Computed values

gas-phase reaction Nb(NtBu)(NMe2)3 → Nb(NtBu)(NMe2)2 + NMe2 by CCSD(T)//PBE0-D3(BJ) (remark: not checked against measurements) => BDE at 298 K 354.3 kJ mol⁻¹
clean Si(001)-(2×1) surface with a nearby Sb atom in the nearest equivalent top site without a bond to the reaction site, reaction AsH3(g) → AsH2* + H* (dissociative adsorption) at the two atoms of one dimer (bare Si and bare Si), periodic surface cell, 2.36 nm² by rev-vdW-DF2//r²SCAN+rVV10 (remark: r2SCAN+rVV10 missed its lab check on barriers) => activation barrier from the adsorbed state 0.52 eV, ΔE‡ measured from the infinitely separated reactants -0.27 eV, reverse barrier 2.06 eV
clean TiN(100) surface, surface Ti atom (bonded to 5 N, and to N of the adsorbate; 0.1 Å below the adsorbate-free surface's top heavy atom) beside intact adsorbed imidazole, coverage = 0.86/nm2 by r²SCAN on r²SCAN+rVV10 geometries (remark: the hole is probably overscreened in this small cell) => Bader charge on Ti in the core-hole state, including the charge of the hole 1.50 e
reactant complex of the gas-phase reaction HfCpCl3 + Si(OCH3)(OSiH3)3 → Hf(CH3O)CpCl2 + SiCl(OSiH3)3, singlet; second reactant: a molecular model of a methoxy group; surface modeled: silica by PW6B95-D3(BJ)//ωB97X-D3(BJ) (remark: not checked against measurements) => H$_{rel}$ (298 K, separated reactants as zero) -82.2 kJ mol⁻¹
Ba$_4$Zr$_3$O$_{10}$ in the Ruddlesden-Popper structure, fully relaxed by r²SCAN+rVV10 (remark: not checked against measurements) => energy relative to 3 perovskite BaZrO3 + 1 rock-salt BaO -178.7 meV per formula unit
amorphous SiO$_2$ surface bearing 4.1 OH groups per nm², Hf(NO3)4 adsorbed on a full inhibitor layer of acetic acid (bound by AcOH + OH* → C2H3O2* + H2O; 3.4 per nm²), less one molecule per cell,, simulation cell cross-section 1.45 nm² by optB88-vdW//r²SCAN+rVV10 (remark: not checked against measurements; one patch of a glass that a learned potential made; the slab has a lower form) => E$_{ads}$ of the molecule (negative = bound) -1.50 eV
HCl/MgO(100) (5.7 molecules nm⁻² adsorbed on the clean surface), 1.41 nm^2 surface supercell by r²SCAN+rVV10 (remark: a rebuilt layer, which a real surface needn't reach) => vacuum level shift relative to the unmodified surface, referenced to the electrostatic potential deep in the slab 2.55 eV
initially bare Al(100), after adsorbing 12.6 F per nm², 1.27 nm² cell by rev-vdW-DF2//r²SCAN+rVV10 (remark: a rebuilt layer, which a real surface needn't reach; r2SCAN+rVV10 missed its lab check on level shifts) => electron work function 4.24 eV, work function change relative to the unmodified surface -0.20 eV
HCHO adsorbed on Si-terminated Mo3Si(110) by rev-vdW-DF2 (remark: this method missed its lab check) => adsorption energy E$_{ads}$ (negative = bound) -1.30 eV, formation energy relative to CH$_4$(g), H$_2$O(g) and H$_2$(g) 1.04 eV
HCl on amorphous Al$_2$O$_3$ with 7.2 OH/nm², non-dissociative adsorption, θ = 0.90 nm⁻² by HSE06-D3//r²SCAN+rVV10 (remark: not checked against measurements; one small patch, and a learned potential made the glass; the surface is metastable, as it has a lower form; at best metastable, as a reacted form is lower in r2SCAN+rVV10) => adsorption energy (negative if bound) -0.53 eV
hydroxylated monoclinic ZrO$_2$($\bar{1}$11) with 4.5 bridging OH/nm², reaction O-Zr(NMe2)3* + O3 → O-Zr(NMe2)2(NMeCH2-OOOH)* (oxidant's insertion; following O-H* + Zr(NMe2)4 → O-Zr(NMe2)3* + HNMe2; the grafted Zr is bonded to two O of the surface), periodic surface cell, 1.33 nm² by r²SCAN+rVV10 (remark: not checked against measurements; a higher saddle may lie on the way; a lower path may exist; one determinant describes ozone poorly) => ΔE‡ measured from the infinitely separated reactants -0.48 eV, reverse barrier 1.77 eV
zinc-blende GaAs [F-43m], vacancy of As next to interstitial H, charge +1, spin 1/2, about Cs symmetry, nucleus: As with 4 Ga at 2.45 Å, 6.22 Å from the atom with the most spin by HSE (remark: this charge is never the stable one; rough, as it's sensitive to the k-mesh) => arsenic-75 quadrupolar coupling constant C$_Q$ 5.98 MHz, EFG asymmetry parameter η 0.44
gaseous Hf(OMe)3, name: trimethoxohafnium by ωB97M-V//ωB97X-D3(BJ) => Hf 5d character of the orbital vacated on vertical ionization 53 %, Hf 6s character of the orbital vacated on vertical ionization 42 %, share of the vertical-ionization hole orbital not accounted for by the isolated atoms' occupied shells 5 %, root-mean-square radius of the orbital emptied on vertical ionisation 1.7 angstrom
amorphous HfO$_2$ surface bearing 6.7 OH groups per nm², inhibitor layer of 1,2-ethanedithiol (bound by ethanedithiol + OH* → C2H5S2* + H2O), simulation cell cross-section 1.19 nm² by r²SCAN+rVV10 (remark: this method missed its lab check on layers' densities and losses; one patch of a glass that a learned potential made) => reaction energy per added molecule from 0 to 0.8 per nm² -0.24 eV, reaction energy per added molecule from 0.8 to 1.7 per nm² -0.16 eV, reaction energy per added molecule from 1.7 to 2.5 per nm² -0.53 eV
diamond cubic Si [Fd-3m], Al on Si's site next to interstitial C, charge 0, spin 1/2, about C2v symmetry, nucleus: Si with 3 Si at 2.33 to 2.34 Å and 1 Al at 2.35 Å, 3.51 Å from the atom with the most spin, mean of 2 alike by r²SCAN on HSE06 geometries => spin density integrated over the atom's Voronoi cell 0.037 electrons
defective SrTiO$_3$ in the perovskite structure with 1 O vacancy and 2 Ti-site In per 8 f.u., most stable configuration found, fully relaxed, P1 symmetry, pseudocubic a ≤ b ≤ c by GGA-PBEsol (remark: not checked against measurements; omits the quantum motion that keeps real SrTiO3 non-polar; includes local shifts around the defects) => average a-axis polar displacement of titanium atoms 0.030 angstrom, site-averaged Ti polar displacement δ$_b$ 0.035 angstrom, average c-axis polar displacement of titanium atoms 0.088 angstrom